Q: What does HSE06 on r²SCAN geometries give for heavily doped InGaZnO₄ (R3m) in which 3.1×10²¹ boron atoms per cm³ replace 25% of the zinc atoms (layered Ga/Zn ordering, periodically repeated neutral impurities of Cs symmetry, r2SCAN lattice of the pure host crystal, spin-orbit coupling not included) (remark: not checked against measurements; the host is distorted throughout the cell; another form is close in energy, and other methods may prefer it)?
A: The number of delocalised electrons contributed per dopant is 1.

Q: What does DFT-r2SCAN give for the F-43m AlP host with tin incorporated at 3.12% of the aluminum lattice positions (7.6×10²⁰ cm⁻³) (non-SOC calculation, ordered array of neutral impurities, host at its undoped r2SCAN lattice constants) (remark: not checked against measurements)?
A: The number of delocalised electrons contributed per dopant is 1.

Q: What does DFT-r2SCAN give for InGaZnO4 (R3m) with Ti on 4% of the In sites (4.9×10²⁰ cm⁻³) (crystal with Ga and Zn in separate layers, periodic array of neutral dopants, at the undoped r2SCAN lattice, no spin-orbit coupling) (remark: not checked against measurements; one dopant per cell can't show mixed charge states)?
A: The number of delocalised electrons contributed per dopant is 1.

Q: What does LAK on r²SCAN geometries give for the F-43m BP host with silicon incorporated at 1.56% of the boron lattice positions (6.7×10²⁰ cm⁻³) (non-SOC calculation, ordered array of neutral impurities, host at its undoped r2SCAN lattice constants) (remark: not checked against measurements)?
A: The number of delocalised electrons contributed per dopant is 1.